DFT results

We ran PBEsol on monoclinic WMgHoLiN4 (Pc) and found that its shear modulus μ is 41 GPa and its E is 109 GPa.